InScSe3 [No. 70] | HSE | net magnetization 0.00 μB per atom
VTcS4 [Pbcm] | r²SCAN+rVV10 | net magnetization 0.00 μB per atom
bismuth vanadate [No. 60] | r²SCAN+U | net magnetization 0.00 μB per atom
CaLiN4 [No. 123] | r²SCAN | net magnetization 0.00 μB per atom
NbV3O20P4 [No. 75] | r²SCAN+U | net magnetization 0.00 μB per atom
AlYTeO6 [No. 163] | r²SCAN | net magnetization 0.00 μB per atom
SrAg2O4 [I41/a] | r²SCANh | net magnetization 0.00 μB per atom
MgAg6Ge2O6 [No. 162] | r²SCAN | net magnetization 0.00 μB per atom
HgCa2Se3 [No. 164] | r²SCAN+rVV10 | net magnetization 0.00 μB per atom
rubidium cadmium chloride [No. 62] | r²SCAN+rVV10 | net magnetization 0.00 μB per atom
K2SeS4 [No. 62] | r²SCAN | net magnetization 0.00 μB per atom
ThLaAs2 [No. 166] | r²SCAN+rVV10 | net magnetization 0.00 μB per atom
TiRhSbO6 [No. 102] | r²SCAN | net magnetization 0.00 μB per atom
Y4CN [Imma] | r²SCAN | net magnetization 0.00 μB per atom
Cs2AgTaTe4 [Fddd] | r²SCAN | net magnetization 0.00 μB per atom
Rb2Pt3S4 [Fmmm] | r²SCAN | net magnetization 0.00 μB per atom
TiRb2As2 [No. 72] | r²SCAN+rVV10 | net magnetization 0.00 μB per atom
Rh2ThLi [No. 123] | GGA-PBEsol | net magnetization 0.00 μB per atom
Tb2Ni6GaAl9 [P6/mmm] | GGA-PBEsol (remark: 4f moments left out) | net magnetization 0.00 μB per atom
beryllium tungstate [No. 141] | r²SCAN | net magnetization 0.00 μB per atom
MoHfO4 [No. 12] | r²SCAN+U | net magnetization 0.00 μB per atom
hafnium phosphide [No. 187] | GGA-PBEsol | net magnetization 0.17 μB per atom
ScYCa4N4 [No. 10] | r²SCAN | net magnetization 0.00 μB per atom
Ti4C3 [No. 65] | r²SCAN | net magnetization 0.00 μB per atom